Computed values

- O₂Ru (space group P4₂/mnm), rutile-type structure, in tension along [001], other stresses relaxed: r2SCAN (remark: past the first instability in r2SCAN) bond distance r_Ru–O (bond with the largest elongation, ε_tensile = 25%) 2.275 Å